Within rev-vdW-DF2, ring fragment cyclo[C(C(C)(CH₃))CHCC(CH₂)CHCH] adsorbed on the Ru(0001) facet is found to have a shortest C–Ru bond length between adsorbate and surface of 2.00 angstrom and a max. C-C bond length (adsorbate) of 1.51 angstrom.